orthorhombic Li2LaSbSe4 (Imma), Sb-121 Mossbauer data by r²SCAN+rVV10 => δ(Sb) relative to InSb -8.28 mm/s, Mössbauer quadrupole coupling of antimony 0.54 mm/s, EFG tensor eigenvalue V_zz for Sb -1.24 ×10²¹ V/m², electric field gradient asymmetry η at the antimony nucleus 0.37
orthorhombic YbPdGa (Pnma) by r2SCAN => shear modulus G 23.3 GPa, Young's modulus (Y) 64.3 GPa, negative ratio of transverse to axial strain 0.38, mass density 9.97 g/cc, bulk modulus (K) 86.8 GPa, universal elastic anisotropy index 0.93
tetragonal HfAgIn2 (P4/mmm) by r2SCAN => occupation n_5d per Hf atom 3.2, barycentre of the filled part of the Hf 5d band referenced to the Fermi energy -2.01 eV, occupation n_4d per Ag atom 9.8, barycentre of the filled part of the Ag 4d band referenced to the Fermi energy -5.56 eV, occupation n_5s per In atom 1.1, barycentre of the filled part of the In 5s band referenced to the Fermi energy -6.46 eV
triclinic C13H14BN3O (P1) by r²SCAN+rVV10 shifted to the HSE06 gap => E_onset (direct absorption, α = 1/μm) 5.77 eV, computed optical absorption onset relative to E_g 0.06 eV, E_onset (direct absorption, α = 10/μm) 5.80 eV, direct absorption coefficient at 589 nm 0.00 per μm, ideal solar cell efficiency η (thickness L = 0.5 μm, direct absorption) 0.0 %